Formula & Space group & Functional & Result \\
\hline
Y2MoO6 & P212121 & DFT-r2SCAN & bulk modulus 136 GPa \\
NaCaMnO4 & Cmcm & r2SCAN+U & largest atomic moment 1.51 μB; magnetisation 0.00 T; lead of parallel spins over the best other order -1 meV per magnetic atom \\
Mn2Fe5Al & I4/mmm & PBEsol+DMFT at 600 K with a fixed double counting, paramagnetic & paramagnet's gap by DMFT 0.0 eV; largest instantaneous local moment along one axis by DMFT 3.20 μB; lasting local moment by DMFT 2.78 μB \\
CaNbF6 & R-3m & PET-OMat corrected by r2SCAN, by classical dynamics at 300 K & linear thermal expansion at 300 K in dynamics under a potential corrected by DFT -1.7 10⁻⁶/K \\